Computed values

- KCuNbN2 (space group P-4m2), on the lattice of KCuVN2: DFT-PBEsol mean nearest-neighbor separation 2.158 Å, average nearest-neighbor distance at the 4-coordinate Nb site 2.026 Å